DFT results

compound & case & theory & remark & result \\
\hline
W(110)-(2×1)-O (0.5 ML, threefold hollow sites) & reaction Ru(EtCp)2 → C14H17Ru* + H* (by C-H scission, on the surface's metal atoms; Ru(EtCp)2 = bis(ethylcyclopentadienyl)ruthenium) at a full inhibitor layer of (dimethylamino)trimethylsilane (bound by SiMe3(NMe2) → SiC3H9* + C2H6N*; 1.2 per nm²), lateral cell area: 1.70 nm² & r2SCAN+rVV10 & - & length of the reacting C–H bond in the transition-state structure 1.49 Å; length of the reacting H–W bond in the transition-state structure 1.85 Å; length of the reacting C–W bond in the transition-state structure 2.32 Å \\
clean (0001) facet of Ru & reaction Ru(EtCp)2 → C14H17Ru* + H* (by C-H scission; Ru(EtCp)2 = bis(ethylcyclopentadienyl)ruthenium) at a full inhibitor layer of phenol (bound by phenol → C6H5O* + ½ H2; 2.5 per nm²), lateral cell area: 1.57 nm² & r2SCAN+rVV10 & the inhibitors move aside, over an unknown barrier & length of the reacting C–H bond in the transition-state structure 1.57 Å; length of the reacting H–Ru bond in the transition-state structure 1.68 Å; length of the reacting C–Ru bond in the transition-state structure 3.26 Å \\
clean (111) facet of Cu & reaction Hf(NMe2)4 → C8H23HfN4* + H* (by C-H scission; Hf(NMe2)4 = tetrakis(dimethylamido)hafnium) at a full inhibitor layer of 1,3-diisopropylimidazol-2-ylidene (bound by IiPr → IiPr*; 1.3 per nm²), lateral cell area: 1.48 nm² & r2SCAN+rVV10 & - & length of the reacting C–H bond in the transition-state structure 2.03 Å; length of the reacting H–Cu bond in the transition-state structure 1.73 Å; length of the reacting C–Cu bond in the transition-state structure 2.83 Å \\